Q: What does r2SCAN give for InGaZnO4 (R3m) with Re on 11.1% of the Zn sites (1.4×10²¹ cm⁻³) (crystal with Ga and Zn in separate layers, periodic array of neutral dopants, at the undoped r2SCAN lattice, site symmetry 1, no spin-orbit coupling) (remark: not checked against measurements; another form is close in energy, and other methods may prefer it)?
A: The ε̄_d(min) − E_V of the Re d level in the conduction band, minority spin is 4.30 eV, the lowest energy of the minority-spin Re d-like level lying in the conduction band, measured from the valence-band maximum is 3.89 eV, the highest energy of the minority-spin Re d-like states in the conduction band above the top of the valence band is 5.00 eV, the occupancy of the minority-spin Re d level in the conduction band is 0.0 % and the fraction of the minority-spin Re d conduction-band state localized on Re is 63 %.